{"compound": "MnNiS2", "space_group": "Imma", "method": "MACE-MPA-0 (machine-learned potential)", "highest Gamma-point phonon wavenumber of the calculated cell [cm⁻¹]": 247.7, "energy difference ΔE with respect to the R-3m ordered configuration [meV atom⁻¹]": -7.428}